DFT (r2SCAN) predicts that D019 Ti3Sn (+2% equibiaxial strain in (0001)) (remark: doubtful: the average over energy may be far from the value at the Fermi level itself, and can even change the other way) has a density of states within about 0.2 eV of the Fermi level of 1.063 states/eV per atom.
HSE03 gives VRuIrSi3 (space group #25) a density of states within about 0.2 eV of the Fermi level of 0.499 states/eV per atom.
DFT (PBEsol) gives ordered Hf0.25Zr0.75O2 (space group #166) a hole mass (harmonic mean over directions) of 0.707 m_e.
hybrid DFT (HSE06) gives CaPdNi (space group #74) a density of states within about 0.2 eV of the Fermi level of 0.336 states/eV per atom.